Q: What does DD-PBE0 on HSE06 geometries give for the V_O defect in ferroelectric orthorhombic HfO2 (charge +1, spin 1/2, on the O site with 3 Hf at a mean 2.10 Å, about C1 symmetry, nucleus: Hf with 7 O at 2.04 to 2.26 Å, 6.47 Å from the atom with the most spin) (remark: hardly checked against measurements for such a metal; the electron may be partly the host's own; the orbital term is left out, and may be large; the isotropic part lacks core polarization)?
A: The isotropic hyperfine coupling constant of ¹⁷⁷Hf is 15.7 MHz and the dipolar ¹⁷⁷Hf hyperfine coupling constant T (A∥ = a_iso + 2T) is 0.51 MHz.

Q: What does r2SCAN on HSE06 geometries give for B on Si's site in HfSiO4 [I41/amd] (charge +1, spin 1, about C2v symmetry, nucleus: Hf with 8 O at 2.05 to 2.32 Å, 2.32 Å from the atom with the most spin, mean of 2 alike) (remark: a lower, rearranged state exists; the isotropic part lacks core polarization)?
A: The isotropic hyperfine coupling constant of ¹⁷⁷Hf is -5.57 MHz and the dipolar ¹⁷⁷Hf hyperfine coupling constant T (A∥ = a_iso + 2T) is -0.35 MHz.

Task: estimate the HSE06 result for the N_O defect in monoclinic Hf1 O4 Zr1 [Pc, monoclinic] (polar orthorhombic phase, Hf and Zr in alternate (001) planes, charge 0, spin 1/2, on the O site with 2 Hf and 1 Zr at a mean 2.11 Å, about C1 symmetry, nucleus: Hf with 6 O at 2.04 to 2.24 Å and 1 N at 2.18 Å, 2.18 Å from the atom with the most spin) (remark: this charge is never the stable one; the isotropic part lacks core polarization).
Answer: isotropic hyperfine coupling constant of ¹⁷⁷Hf -18.3 MHz and dipolar ¹⁷⁷Hf hyperfine coupling constant T (A∥ = a_iso + 2T) -0.68 MHz